Computed values

## CuGeP2 (I-42d), -1% isotropic strain within the (001) plane
DFT-r2SCAN results
a: 5.271 angstrom
c-axis lattice parameter: 10.62 angstrom
D_calc: 4.461 g/cm3
⟨dNN⟩: 2.265 angstrom
shortest Ge–neighbor distance in the first coordination shell: 2.337 angstrom
largest Ge–ligand distance in the first coordination shell: 2.337 angstrom

## AlC2KO6 (R-3)
DFT-r2SCAN results
a: 4.710 angstrom
c-axis lattice parameter: 17.75 angstrom
D_calc: 2.717 g/cm3
⟨dNN⟩: 1.490 angstrom

## Cl6NaRbTe (P312), under uniaxial strain of -2.4% in the [1-100] direction
DFT-r2SCAN results
a: 6.900 angstrom
c-axis lattice parameter: 7.160 angstrom
D_calc: 2.480 g/cm3
⟨dNN⟩: 2.665 angstrom
shortest Na–neighbor distance in the first coordination shell: 2.775 angstrom
largest Na–ligand distance in the first coordination shell: 2.791 angstrom

## ZnC4H4O4 (C2)
DFT-r2SCAN results
a: 7.523 angstrom
c-axis lattice parameter: 6.240 angstrom
D_calc: 2.207 g/cm3
⟨dNN⟩: 1.237 angstrom
interaxial angle β in the conventional cell: 108.3 degrees